Simulation summary

InGaS2 (indium gallium sulfide), ultrathin sheet, fixed InGaSe2 cell by LDA -> average electron effective mass 0.20 m_e
YScInN3 (yttrium scandium indium nitride) (Imm2) by MS2 -> average electron effective mass 0.40 m_e
Al4P2AsSb (Pmm2) by PBEsol -> average electron effective mass 0.27 m_e
W4S3Se5 (Cm), -1.5% biaxial strain parallel to (100) by PBE+D3(BJ) (remark: doubtful) -> average electron effective mass 0.43 m_e
Sr3ZrSn2O9 (P-3m1) by PBEsol -> average electron effective mass 0.31 m_e
CdSiCS (P3m1) by LDA -> average electron effective mass 0.31 m_e
Sb2Se3 (Pnma), +2% biaxial strain parallel to (100) by PBE+D3(BJ) (remark: doubtful) -> average electron effective mass 0.30 m_e [measured: unstrained Sb2Se3 (Pnma): electron mass 2.2 m_e]
ZrCl4 (zirconium chloride) (P2/c), external pressure of 2 GPa by PBE+D3(BJ) -> average electron effective mass 2.25 m_e